DFT results

Compound  Symmetry  Functional  Theoretical density [g/cc]  Energy above the convex hull of competing phases [meV atom⁻¹]  Cohesive energy [eV per atom]
AuNa₃O  Pm3̄m  r²SCAN  5.01  37  2.82